Q: What does DFT-r2SCAN give for Si-adsorbed hcp Ru(101̄0) surface with one Si adatom per surface cell (termination whose next layer down is at a depth of 0.78 Å, surface supercell area 92 Å²) (remark: not checked against measurements)?
A: The k∥-conserving fraction of electron reflection is 0.68 and the interband reflection fraction for electrons is 0.57.

Task: estimate the DFT-r2SCAN result for fcc Cu(110) with 3.7 O atoms per nm², deposited at random and annealed (mean of 2 samples, 108 Å² surface cell) (remark: not checked against measurements).
Answer: k∥-conserving fraction of electron reflection 0.35 and interband reflection fraction for electrons 0.00

Q: What does DFT-r2SCAN give for C54 TiSi2(001) with one adsorbed N atom per cell (157 Å² surface cell, with a the shortest axis and c the longest) (remark: not checked against measurements; the bare face reconstructs in this cell)?
A: The k∥-conserving fraction of electron reflection is 0.68 and the interband reflection fraction for electrons is 0.30.

Task: estimate the DFT-r2SCAN result for Ru-adsorbed CuAl₂(110) (θ phase, Al-terminated, one adatom per supercell) (cut with its top layer 1.35 Å above the next (Al) layer, termination variant 1, 163 Å² surface cell) (remark: not checked against measurements).
Answer: k∥-conserving fraction of electron reflection 0.65 and interband reflection fraction for electrons 0.30

Task: estimate the DFT-r2SCAN result for L10 TiAl(111) with one adsorbed Cl atom per cell (111 Å² surface cell) (remark: not checked against measurements).
Answer: k∥-conserving fraction of electron reflection 0.72 and interband reflection fraction for electrons 0.04

Task: estimate the DFT-r2SCAN result for F/bcc-W(100) (8.1 atoms nm⁻², randomly deposited, then annealed) (sample-averaged (N = 2), 161 Å² surface area per cell) (remark: not checked against measurements; the bare face reconstructs in this cell).
Answer: k∥-conserving fraction of electron reflection 0.70 and interband reflection fraction for electrons 0.34

Q: What does DFT-r2SCAN give for S adatom on bcc Mo(211), one per surface cell (slab cell with in-plane area A = 146 Å^2) (remark: not checked against measurements)?
A: The k∥-conserving fraction of electron reflection is 0.77 and the interband reflection fraction for electrons is 0.25.

Task: estimate the DFT-r2SCAN result for fcc Ir(100) with one adsorbed S atom per cell (118 Å² surface cell) (remark: not checked against measurements).
Answer: k∥-conserving fraction of electron reflection 0.79 and interband reflection fraction for electrons 0.24

Q: What does DFT-r2SCAN give for fcc Rh(111) with a single H adatom per supercell (slab cell with in-plane area A = 100 Å^2) (remark: not checked against measurements)?
A: The k∥-conserving fraction of electron reflection is 0.94 and the interband reflection fraction for electrons is 0.31.

Task: estimate the DFT-r2SCAN result for Ru adatom on Si-terminated NiSi₂(111) (fluorite structure), one per surface cell (termination whose next layer down is (Ni) at a depth of 0.78 Å, periodic surface cell of 151 Å²) (remark: not checked against measurements).
Answer: k∥-conserving fraction of electron reflection 0.88 and interband reflection fraction for electrons 0.26

Task: estimate the DFT-r2SCAN result for CsCl-type RuAl(110) roughened by a compact island of about half a monolayer of its own atoms (101 Å² surface cell) (remark: not checked against measurements).
Answer: k∥-conserving fraction of electron reflection 0.36 and interband reflection fraction for electrons 0.43

Q: What does DFT-r2SCAN give for Al-terminated CsCl-type NiAl(100) with one adsorbed N atom per cell (131 Å² surface cell) (remark: not checked against measurements)?
A: The k∥-conserving fraction of electron reflection is 0.68 and the interband reflection fraction for electrons is 0.07.